DFT results

formula & space group & case & theory & remark & result & experiment \\
\hline
Cd6ZnHg3Se2Te8 & C2 & - & Stillinger-Weber (force field) & - & Hill shear modulus 19.73 GPa; Hill-averaged Young's modulus 51.71 GPa; Γ-point frequency of the computational cell's topmost phonon branch 251.6 cm^-1; Cd3Hg2SeTe4–Cd3Zn2SeTe4 mixing energy (I-4m2 endmembers as reference) 0.615 meV atom⁻¹; isotropic Poisson ratio (VRH) 0.311; vL (polycrystal) 3.313 km s⁻¹ & - \\
Be3ZnO3Se & No. 6 & Zn-site In, site fraction 1/4 & PBEsol & - & cell parameter a 5.224 Å; lattice parameter b 3.133 Å; c lattice constant 5.502 Å; ⟨d⟩ from the doped site to its 3 NNs 2.229 Å; volumetric strain based on volume per atom 3.489 % & - \\
Hf2ZrS5Te & No. 156 & neutral vacancy on the Zr sublattice, supercell of 36 atoms & PBE+D3(BJ) & doubtful & electronic DOS in a window of about ±0.4 eV centered on the Fermi energy 0.206 states/eV per atom & - \\
ordered W0.5Mo0.5S0.5Se1.5 & No. 8 & - & HSE06@PBE & - & computed VBM–CBM gap 1.35 eV & - \\
Al6As2PSb3 & No. 157 & - & PBE+D3(BJ) & - & mean atomic volume 25.7 A^3/atom & - \\
In2GaSb3 & P3m1 & Sn substituting for Ga, 1 in 4 & PBEsol & - & electronic DOS in a window of about ±0.4 eV centered on the Fermi energy 0.132 states/eV per atom & - \\
zircon-type YAsO4 & I41/amd & neutral Y interstitial, 36-atom cell & LDA & - & computed largest energy gap near the Fermi level 1.157 eV; computed energy of the lowest unoccupied state relative to the highest occupied state 0.000 eV & - \\
ordered LiTa0.5Nb0.5O3 & No. 146 & neutral vacancy on the Nb sublattice, supercell of 40 atoms & PBE & - & mean radial shift ⟨Δr⟩ of the defect's first neighbours (negative if inward) 0.291 Å; maximum change in position of a host atom 0.843 Å & - \\
AlN & - & (10-10)-oriented surface, 10.8 Å thin film & PBEsol & doubtful: it includes the strain energy of another functional's geometry & E_surf 2.30 J/m² & - \\
CoCuSi4 & No. 166 & (11-20)-oriented surface, 5.8 Å thin film & PBE & - & electron work function 4.93 eV & - \\
Ca3LaSi8 & No. 115 & neutral vacancy on the Si sublattice (site 1 of 4), 24-atom supercell, referenced to the pure elements & PBE & - & formation energy E_f 0.64 eV & - \\
ZrSeTe & No. 156 & free-standing 2D crystal, 3-layer & PBE+D3(BJ) & - & electronic DOS in a window of about ±0.2 eV centered on the Fermi energy 0.255 states/eV per atom & - \\
CdZnS2 & R3m & neutral Cd interstitial, 28-atom cell, from the pure elements & PET-MAD-S 1.6 (machine-learned potential) & - & formation energy E_f 2.80 eV & - \\
ZnPb & No. 221 & - & WC & - & enthalpy of formation 0.25 eV/atom & - \\
krutaite (CuSe2) & - & - & LDA & doubtful: it includes the strain energy of another functional's geometry & enthalpy of formation -0.11 eV/atom & CuSe2 (phase not stated): formation enthalpy = -41.2 kJ/mol (298.15 K, mean of calorimetric and electrochemical values) \\
NiMg & No. 221 & Ni-site Au, site fraction 1/16 & PBEsol & - & cell parameter a 3.027 Å; ⟨d⟩ from the doped site to its 8 NNs 2.686 Å; volumetric strain based on volume per atom 1.846 % & - \\
KLaC2O6 & No. 31 & (100)-oriented surface, 7.7 Å thin film & PBE+D3(BJ) & - & computed VBM–CBM gap 3.29 eV & - \\
ordered Sr0.5Ca0.5Fe2As2 & No. 65 & - & LDA & - & computed VBM–CBM gap 0.00 eV & - \\
Al5P2As3 & R3m & neutral P vacancy (site 2 of 2), 40-atom cell, from the pure elements & PBE & doubtful: it includes the strain energy of another functional's geometry & formation energy E_f 3.87 eV & - \\
MoSSe & No. 164 & neutral Se-on-Mo antisite defect, supercell of 24 atoms & r²SCAN+D3(BJ) & - & mean radial shift ⟨Δr⟩ of the defect's first neighbours (negative if inward) 0.086 Å; maximum change in position of a host atom 0.194 Å & - \\
NaLiNb2Br12 & Pc & sheet, 2 layers & HSE06@PBE & doubtful & ionisation energy 7.35 eV & - \\
LiInO2 & R-3m & (11-20) surface, 4.8 Å film & PBE0@PBE & - & computed Eg (direct) 3.583 eV & - \\
Hf4C3N & No. 221 & C-site P, site fraction 1/12 & r2SCAN & doubtful: the k-mesh, or the interpolation on it, may be too coarse & electronic DOS in a window of about ±0.4 eV centered on the Fermi energy 0.179 states/eV per atom & - \\
RhCo & No. 187 & biaxially strained by +2% in the (0001) plane & r2SCAN & - & electronic DOS in a window of about ±0.4 eV centered on the Fermi energy 0.840 states/eV per atom; spin polarisation in the vicinity of the Fermi level -43.14 %; largest on-site spin moment 2.181 μB & - \\
In2GaAs2Sb & Imm2 & (010) surface, 6.5 Å film & PBEsol+D3(BJ) & doubtful: it includes the strain energy of another functional's geometry & E_surf 0.82 J/m² & - \\
CoCuAl2 & P4/mmm & (110) surface, 4.0 Å film & PW91 & - & magnetization M 0.20 Bohr magnetons per atom & - \\
ScIn3AlGaN6 & No. 8 & - & PBE & - & harmonic average of the effective mass of holes over crystal directions 0.420 m0; ScIn3Al2N6–ScIn3Ga2N6 mixing energy (Cm endmembers as reference) 0.091 meV atom⁻¹ & - \\
HfZr2TiN2 & Amm2 & B substituting for N (next to 2 Hf, 2 Ti and 2 Zr), 1 in 8 & PBEsol & - & substitutional energy 2.87 eV & - \\
GeSiO4 & C2221 & (110) surface, 15.0 Å film & vdW-DF-cx & - & ionisation energy 8.20 eV & - \\
dolomite-type Mg0.5Cd0.5CO3 & No. 148 & Mg-site Ca, site fraction 1/4 & r2SCAN & - & substitutional energy -0.56 eV & - \\
ordered InP0.5Sb0.5 & No. 8 & - & PBE & - & computed VBM–CBM gap 0.00 eV & - \\
BiSbI6 & No. 149 & - & PBE+D3(BJ) & - & mean atomic volume 41.4 A^3/atom & - \\